r2SCAN run on Na2BeGeSe3S (space group P1), -0.75% biaxial strain in the (001) plane finished: longest Na–neighbour distance in the first coordination sphere = 2.955 angstrom, strain perpendicular to the (001) plane = 0.651 %
TM run on tetragonal YScAl2N4 (space group P4mm) (remark: doubtful: the gap is so narrow that the bands may be inverted) finished: electron band mass = 0.22 m_0
MACE-MPA-0 (machine-learned potential) run on trigonal CaLaZn3In (space group P3m1) finished: cell volume per atom = 23.8 A^3/atom
DD-RSH-CAM run on orthorhombic HfSnO4 (space group Cmmm) finished: calculated E_gap = 5.55 eV
r²SCAN+rVV10 run on orthorhombic Ru3NiAl4 (space group Pmmm) (remark: doubtful: it includes the strain energy of another functional's geometry) finished: E_f = -0.76 eV atom⁻¹
r2SCAN run on tetragonal In4PN2Sb (space group P-4m2) (remark: without LO-TO splitting) finished: ω_max(Γ) = 452 cm^-1
PBEsol run on Cs2LaBiSe4 (space group P2/m) finished: E_f = -1.29 eV atom⁻¹
r2SCAN run on orthorhombic AgGaSeTe (space group I2_12_12_1) finished: E_f = -0.43 eV atom⁻¹
optPBE-vdW run on tetragonal LaZn2Al2 (space group P4/mmm) (remark: without LO-TO splitting) finished: ω_max(Γ) = 281 cm^-1
PET-MAD-S 1.6 (machine-learned potential) run on FrK2TaO4 (space group I-42m) finished: cell volume per atom = 22.2 A^3/atom
r²SCAN+D3(BJ) run on Ba3LaY3O9 (space group R3) finished: electron band mass = 0.48 m_0
PBEsol run on chalcopyrite CuAlSe2, -2% biaxial strain parallel to (100) (remark: doubtful) finished: mean high-frequency relative permittivity = 8.316, isotropically averaged refractive index n(λ → ∞) = 2.884; vs measured: unstrained CuAlSe2 (I-42d): electronic permittivity 6.3 (298 K, from refractive index squared); unstrained CuAlSe2 (chalcopyrite, I-42d): refractive index 2.6
PET-OMat-S (machine-learned potential) run on cubic TiV4W (space group F-43m) finished: lowest optical phonon frequency at Γ (imaginary shown as negative) = 159.3 cm^-1
PBEsol run on tetragonal ordered Sn0.3Si0.7 (space group I-4m2), +3% uniaxial deformation along [110], cell otherwise fixed finished: E_strained − E_unstrained = 7.548 meV atom⁻¹, uniaxial normal stress (compression negative) = 3.350 GPa
WC run on In2TiF6 (space group C2/m) finished: electron band mass = 1.44 m_0
N12 run on monoclinic Sc3HfZr2P6 (space group C2/m) finished: E_f = -1.47 eV atom⁻¹